First-principles data

crystal, system, functional, remark, "formation energy of the added O (relative to O2 at 0 K, uncorrected) [eV]", number of electrons that the defect gives the bottom electrode's own atoms (Bader), number of electrons that the defect gives the top electrode's own atoms (Bader), Bader charge of the added O [e], depth of the added O past the electrode's first metal plane [Å]
short-circuited TiN(111)/Hf0.5Zr0.5O2(001)/TiN(111) capacitor with a polar Pca2_1 film and Ti-terminated electrodes, "8 cation planes thick, ordered alloy, rock-salt TiN strained to fit the film, abrupt single-domain model, polarization counted from cubic fluorite, polarized from bottom to top, with one added O atom in the bottom electrode, one per 79 Å², neutral cell", r²SCAN+rVV10, not checked against measurements; an electrode reconstructed; the defect may be spread over several sites; the film became distorted at an interface, -4.96, -0.90, 0.07, -1.45, 1.11